[r²SCAN+rVV10] film of Ba2OTe(001) on Y2Ge2O7(001): shortest interatomic distance across the interface = 2.74 angstrom